Simulation summary

beta-SiC, Cd atom occupying a C lattice site, q = +4, without phonon-carrier scattering; r2SCAN + T-matrix and Boltzmann transport (remark: this method missed its lab check on dopants that give free carriers; the defect's scattering is probably a little low); κL at 300 K with 1 × 10¹⁷ defects/cm³ 474 W/(m K); kL (300 K, defect conc. 1e18 cm⁻³) 447 W/(m K); lattice thermal conductivity κl (300 K, 1e19 defects/cm³) 360 W/(m K); phononic thermal conductivity at 300 K with 1 × 10²⁰ defects per cubic centimeter 159 W/(m K); kL (300 K, defect conc. 1e21 cm⁻³) 36.8 W/(m K)
Si, interstitial Pt, zero net charge; HSE06 (partly with r2SCAN force constants) + T-matrix and Boltzmann transport (remark: the same calculation in r2SCAN missed its lab check; rough, as it's largely extrapolated to long waves; from a small supercell, whose images affect the defect strongly; rough, as an atom is too loosely held to be harmonic); kL (300 K, defect conc. 1e21 cm⁻³) 15.6 W/(m K)